First-principles data

Zr$_{7}$N$_{8}$(120) surface in P$\bar{1}$ / DFT-PBEsol / specific surface energy: 1.48 J m⁻²
PdAu$_{6}$(20$\bar{2}$5) surface in R$\bar{3}$m / DFT-r2SCAN / specific surface energy: 1.16 J m⁻²
La$_{3}$Ni$_{3}$Al(021) surface in Cmcm, spin-restricted / DFT-r2SCAN / specific surface energy: 0.92 J m⁻²
Mo2RhB2 in Pnnm, (210) surface / DFT-r2SCAN / specific surface energy: 3.04 J m⁻²
alacranite (As$_{8}$S$_{9}$), (10$\bar{2}$) surface / r2SCAN+rVV10 / specific surface energy: 0.20 J m⁻²
LiGdTe$_{2}$(10$\bar{1}$4) surface in R$\bar{3}$m / DFT-r2SCAN / specific surface energy: 0.34 J m⁻²
MnCl$_{2}$(01$\bar{1}$3) surface in P$\bar{3}$m1 / DFT-r2SCAN / specific surface energy: 0.15 J m⁻²
Er$_{2}$TeO$_{6}$(110) surface in P4$_{2}$/mnm / DFT-r2SCAN / specific surface energy: 1.25 J m⁻²
SrPdIn(112) surface in Pnma / r2SCAN+rVV10 / specific surface energy: 0.95 J m⁻²
CsCl-type TiRe(110) surface / DFT-r2SCAN / specific surface energy: 2.92 J m⁻²
Ba$_{4}$CaMgSi$_{8}$B$_{4}$O$_{28}$(110) surface in Cm / DFT-r2SCAN / specific surface energy: 1.04 J m⁻²
Ho$_{2}$RuIr$_{3}$(10$\bar{1}$3) surface in P6$_{3}$/mmc / DFT-r2SCAN / specific surface energy: 2.18 J m⁻²
Cu$_{16}$Zn$_{7}$BeGe$_{8}$S$_{32}$(111) surface in P$\bar{4}$2m / DFT-r2SCAN (remark: may be polar) / specific surface energy: 0.58 J m⁻²
Ba$_{3}$Sn$_{5}$(110) surface in Cmcm / DFT-PBEsol / specific surface energy: 0.52 J m⁻²
Nb2OF5 in I4/mmm, (211) surface / DFT-r2SCAN / specific surface energy: 0.62 J m⁻²
Nb$_{5}$Ga$_{3}$(301) surface in I4/mcm / DFT-r2SCAN / specific surface energy: 2.36 J m⁻²
Sr$_{16}$Rh$_{8}$Ta$_{7}$PO$_{48}$(110) surface in I4/m / DFT-r2SCAN (remark: may be polar) / specific surface energy: 1.34 J m⁻²
NaGeP(0001) surface in P6$_{3}$mc / r2SCAN+rVV10 (remark: may be polar) / specific surface energy: 1.02 J m⁻²
K2GeSe3 in P-1, (101) surface / r2SCAN+rVV10 / specific surface energy: 0.21 J m⁻²
La$_{3}$AuO(100) surface in Pm$\bar{3}$m / r2SCAN+rVV10 / specific surface energy: 0.94 J m⁻²
Ba2In in Pnma, (100) surface / DFT-r2SCAN / specific surface energy: 0.40 J m⁻²
Ti$_{2}$GaSb$_{3}$(110) surface in P$\bar{4}$m2 / DFT-r2SCAN / specific surface energy: 0.95 J m⁻²
LuIrBr in P-3m1, (0001) surface / r2SCAN+rVV10 / specific surface energy: 0.11 J m⁻²
Hf$_{24}$CrSi$_{15}$(011) surface in Imm2 / DFT-r2SCAN / specific surface energy: 2.13 J m⁻²